{"formula": "4H-SiC", "sg": "P63mc", "case": "As on Si's site next to interstitial O, 4H polytype, charge 0, spin 1/2, on the quasi-cubic site of Si, about C1 symmetry, nucleus: O with 1 C at 1.38 Å and 2 Si at 1.63 to 2.06 Å, part of the defect, 1.63 Å from the atom with the most spin", "xc": "r2SCAN on HSE06 geometries", "remark": "this charge is never the stable one; probably depends on the cell's size", "quadrupole coupling eQVzz/h of ¹⁷O [MHz]": -9.05, "net spin on the atom (in its Voronoi cell) [electrons]": 0.010}
{"formula": "CF3COOH on clean TiN(100)", "case": "coverage 0.86 per nm², reacted: split into C2O2F3 (on Ti) and H (on N), 1 O-H bond opened", "xc": "rev-vdW-DF2", "remark": "the same calculation in r2SCAN+rVV10 missed its lab check; other products may be lower", "reactive adsorption energy from the gas (negative if exothermic) [eV]": -1.80}
{"formula": "SiF4* dissociation to SiF3* + F* on Si-terminated PtSi(011) (cell axes ordered b < a < c)", "xc": "optB88-vdW//rev-vdW-DF2", "remark": "not checked against measurements", "reaction energy (each species adsorbed separately) [eV]": -1.06}
{"formula": "polar o-Hf0.5Zr0.5O2 with 12.5% of the cations replaced by Ti", "case": "(111)-oriented film, ε = 0% (biaxial), one Hf14Zr14Ti4O64 special quasirandom structure, monodomain, x1 along the long cell axis, x3 along P referenced to fluorite", "xc": "r2SCAN+rVV10", "clamped-ion piezoelectric constant e33 [C/m²]": 0.66, "internal-strain part of the piezoelectric constant e33 [C/m²]": -2.92, "clamped-ion elastic constant C33 [GPa]": 442}